| Formula | Space group | Case | Theory | Remark | Result |
|---|---|---|---|---|---|
| BaSrSiO₄ | P2₁/c | - | r²SCAN | - | formation energy from the elements -3.29 eV/atom |
| NaMgScGe₂Se₆ | P312 | - | r²SCAN+rVV10 | - | shear modulus 19 GPa; tensile modulus 46 GPa |
| Mo₂CoGa₃ | P4₁32 | - | DFT-LDA | - | bulk elastic modulus 219 GPa |
| ZnIn₂SnN₄ | Pc | oxygen on the nitrogen site (O_N) | a hydrogen-like model (on r²SCAN+rVV10's band mass) | a hydrogen-like estimate | depth ΔE of the deepest defect level from the closer of Ec and Ev 0.01 eV; dopant donor level below the CBM 0.01 eV |
| K₆Tl₂TaNbO₆F₆ | Amm2 | - | r²SCAN+rVV10 | - | density 4.98 g/cc; E_hull (compound itself excluded from the hull) 26 meV/atom; atomisation energy per atom 4.89 eV/atom |
| Sc₂WO₆ | P4₂/mnm | fluorine interstitial defect (Fᵢ) | r²SCAN, against HSE06's band edges | - | donor energy level below the bottom of the conduction band 2.57 eV; acceptor level above the VBM 1.36 eV; depth ΔE of the deepest defect level from the closer of Ec and Ev 1.36 eV |
| ordered Ge₀.₂Si₀.₈ | I4₁/a | - | r²SCAN | - | formation energy from the elements 0.00 eV/atom |
| TiTa4Mo3Te | P4/nmm | (001) surface | rev-vdW-DF2 | - | vacuum work function 4.04 eV |
| ordered W₂Ge₀.₅Si₂.₅ (001) | Pmma | slab: large | RPBE | - | DFT (RPBE) adsorption energy for C* 2.24 eV; DFT (RPBE) adsorption energy for O* -0.03 eV; carbon adsorption energy minus oxygen adsorption energy calculated with the RPBE functional 2.26 eV |
| Cr₂SnF₈ | P2/c | - | r²SCAN | - | density 3.99 g/cc; E_hull (compound itself excluded from the hull) 8 meV/atom; atomisation energy per atom 4.48 eV/atom |
| BaIr₃O₆ | Cmcm | - | r²SCAN | the magnetic order is undecided | maximum local magnetic moment 0.16 Bohr magnetons; saturation magnetization 0.08 T; absolute spin polarisation at the Fermi level 66 %; lowest energy among non-FM spin configurations, referenced to FM 0.0 meV per magnetic atom |
| ZnRhF₇ | Imma | - | r²SCAN | - | average volume per atom 14.5 Å³/atom |